According to r²SCAN+rVV10, BaCrSe3 (P-1) has a net moment of 0.00 μB/atom.
According to r²SCAN, TlBiOF2 (P4/nmm) has a volume of 19.3 Å³/atom.
At the r²SCAN+U level, Ba3CoO5 (I4/mcm) shows a calculated least direct gap of 0.98 eV.
According to r²SCAN, BaSn(AsO4)2 (P321) has a density of 4.83 g/cm³ and an energy above competing phases of 45 meV/atom.
According to r²SCAN, LaNi3B2 (P6/mmm) (no spin) has an energy of formation of -0.31 eV/atom.
When RbBiF4 (Fm-3m) is measured, the density is 6.3 g/cm³. According to PBE, RbBiF4 (P4/mmm) has a density of 5.62 g/cm³, an energy above competing phases of 9 meV/atom and a cohesive energy of 3.88 eV/atom.
According to r²SCAN+rVV10, Rb2Be4SiAs2 (P2/m) has an energy of formation of -0.20 eV/atom.
According to r²SCAN, NaLiHgO2 (P4/nmm) has an energy of formation of -1.34 eV/atom.
At the r²SCAN+rVV10 level, RbSnAs (P6_3mc) shows a calculated least direct gap of 0.62 eV.
According to r²SCAN+D4, (As4S4)2(SCl2) (P1) has a volume of 26.8 Å³/atom.
At the r²SCAN+U level, KMnCrBr6 (Pc) shows a calculated least direct gap of 1.46 eV.
At the r²SCAN+rVV10 level, Rb2PoBr6 (C2/m) (nonmagnetic calculation) shows a volume of 35.1 Å³/atom.